Crystal & Symmetry & Case & Theory & Remark & Result \\
\hline
cubic perovskite SrFeO3 & Pm-3m & neutral Sr vacancy, 35-atom cell & HSE & - & average DOS within approximately ±0.4 eV of the Fermi level 0.107 states/eV per atom; spin polarisation near the Fermi level 49.00 %; total magnetization of the cell 26 Bohr magnetons; maximum local spin moment 3.595 Bohr magnetons \\
K2MnHgCl6 & P-1 & (110) surface, 10.8 Å film & r2SCAN+rVV10 & not the ground state & maximum local spin moment 4.503 Bohr magnetons \\
NpOSe & P4/nmm, no. 129 & S replacing Se, 1 in every 8 substituted & MACE-MPA-0 (machine-learned potential) & - & substitution energy E$_{sub}$ -0.12 eV \\
Ag$_4$LaMg$_5$ & P4/mmm, no. 123 & (110) surface, 9.3 Å thick film & LDA & - & average DOS within approximately ±0.2 eV of the Fermi level 0.532 states/eV per atom \\
GeS2 & Fdd2 & Ti substituting for Ge (site 1 of 2), 1 in 12 & r²SCAN & doubtful: the reference from which the result counts may be unsound & ΔV$_{atom}$/V$_{atom}$ -5.204 % \\
Au$_9$Ti & C2/m, no. 12 & (010) surface, 4.0 Å thick film & r²SCAN & - & theoretical E$_g$ 0.00 eV \\
TlSe-type InKS$_2$ & - & (101) surface, 12.6 Å thick film & MGGAC & - & electron affinity (EA) 1.89 eV \\
TlK$_2$Br$_3$ & Immm, no. 71 & (010) surface, 16.3 Å thick film & r²SCAN & - & electron affinity (EA) 1.62 eV \\